When an O atom (neighbours Zn at 1.96 Å (which has 4 O), Ga at 2.07 Å (5 O), In at 2.28 Å (6 O), In at 2.31 Å (5 O); 2.84 Å from the defect) at an O vacancy holding two H (charge +1; as one H on metal and a hydroxyl; the missing O was bonded to 1 In and 2 Ga; nearest metals Ga at 2.0 Å, Ga at 2.2 Å, In at 2.3 Å, Zn at 2.9 Å and Zn at 3.0 Å) in amorphous form of InGaZnO4 is calculated with LAK on r2SCAN geometries (remark: a learned potential made the glass; it may ionize in a larger cell; this form is never the stable one in HSE06), the net s spin on the atom (in its PAW sphere) is 0.007 electrons and the net p spin on the atom (in its PAW sphere) is 0.042 electrons.